DFT results

Compound & System & Theory & Remark & Common logarithm of the rate coefficient in s⁻¹ for reaction from the adsorbed state at T = 100 °C & Common logarithm of the rate coefficient in s⁻¹ for reaction from the adsorbed state at T = 200 °C & Common logarithm of the rate coefficient in s⁻¹ for reaction from the adsorbed state at T = 300 °C & Common logarithm of the rate coefficient in s⁻¹ for reaction from the adsorbed state at T = 400 °C \\
\hline
α-cristobalite SiO2(101) surface with 4.9 single silanol groups/nm² & reaction O-H* + Si(OMe)4 + MeNH2 → O-Si(OMe)3* + MeOH + MeNH2 (first ligand exchange), 1.63 nm² cell & transition-state theory on HSE06-D3(BJ)//r2SCAN+rVV10 & r2SCAN+rVV10 missed its lab check on barriers; the products lie above the transition state & 4.6 & 6.1 & 7.1 & 7.8 \\